r2SCAN on HSE06 geometries run on quartz (SiO2) [P3221, #154], vacancy on the oxygen sublattice, charge -1, spin 1/2, about C1 symmetry, nucleus: O with 2 Si at 1.58 to 1.70 Å, 1.7 Å from the atom with the most spin (remark: a lower, rearranged state exists) finished: quadrupole coupling eQVzz/h of ¹⁷O = -4.83 MHz, net spin on the atom (in its Voronoi cell) = 0.080 electrons
r2SCAN on HSE06 geometries run on monoclinic HfO2 [P21/c], vacancy of O, charge +1, spin 1/2, on the O site with 3 Hf at a mean 2.08 Å, about C1 symmetry, nucleus: O with 3 Hf at 2.05 to 2.11 Å, 3.65 Å from the atom with the most spin finished: quadrupole coupling eQVzz/h of ¹⁷O = 0.76 MHz, net spin on the atom (in its Voronoi cell) = 0.043 electrons